crystal & case & functional & remark & segregation energy from the film's middle (negative if favorable) [eV per Sm] \\
\hline
a free-standing (-111) film of 6 cation layers cut from monoclinic (P21/c) HfO2 & bare, doped with 2 Sm for Hf and 1 O vacancy per 44 Å² cell, dopants in the second cation layer & r2SCAN on r2SCAN+rVV10 geometries & the same calculation in r2SCAN+rVV10 missed its lab check & -0.360 \\